First-principles data

- α-AlF3 (R-3c), F vacancy: r2SCAN with HSE06 band edges (+1/0) donor level above the valence band 7.34 eV, (+1/0) donor level below the conduction band 3.17 eV, (0/−1) acceptor level above the valence band 8.01 eV, (0/−1) acceptor level below the conduction band 2.50 eV
- cristobalite-type BPO4 (I-4), neutral O vacancy, O-rich: r2SCAN formation energy before geometry optimization 5.92 eV, net magnetic moment change Δμ 0.0 Bohr magnetons
- EuYbH2I2 (P4mm): r2SCAN+rVV10 absolute local spin moment on Eu including SOC 6.65 Bohr magnetons, total spin moment (SOC included) 6.97 μB per formula unit
- wurtzite ZnSe (P63mc), Br on Se's site: r2SCAN with HSE06 band edges (+1/0) donor level above the valence band 2.43 eV, (+1/0) donor level below the conduction band 0.02 eV
- As2S2.25Se0.75 (P21/c), random alloy: r2SCAN+rVV10 mixing energy per atom (ΔE_mix) 3.0 meV per atom, regular-solution coefficient of the mixing energy 0.027 eV per shared site, D_calc 3.84 g cm⁻³, relative volume deviation from Vegard's law 0.3 %
- yttrium molybdate (Pba2), point defect H_i: r2SCAN with HSE06 band edges N_unpaired (q = +1) 0.00, N_unpaired (q = 0) 1, N_unpaired (q = -1) 0.00
- antiperovskite SnMn3N, point defect Va_Mn (q = 0), in the manganese-rich limit: r2SCAN defect formation energy 0.52 eV
- ordered HgTe0.25S0.75 (Pmn21), (110)-oriented surface, HgS termination above Hg: r2SCAN+rVV10 isotropic surface stress f (tensile positive) -0.1 N/m
- wurtzite ZnO (P63mc), In on Zn's site next to N on O's site: PBE0 pairing energy (positive = bound) for (In_Zn–N_O) (q = +1) from In_Zn (q = +1) + N_O (q = 0) 0.10 eV, pairing energy (positive = bound) for (In_Zn–N_O) (q = 0) from In_Zn (q = +1) + N_O (q = -1) 0.91 eV
- BaAl2GeSi (I4/mmm), chemically disordered alloy: r2SCAN mixing energy per atom (ΔE_mix) -0.1 meV per atom, regular-solution coefficient of the mixing energy -0.001 eV per shared site, D_calc 4.14 g cm⁻³, relative volume deviation from Vegard's law 0.1 %
- TiNb3S6 (P6322), neutral S vacancy, S-rich: r2SCAN formation energy before geometry optimization 4.09 eV, net magnetic moment change Δμ 0.0 Bohr magnetons
- GdPSeS3 (P21/m): r2SCAN+rVV10 net magnetic moment μ 0.00 Bohr magnetons per atom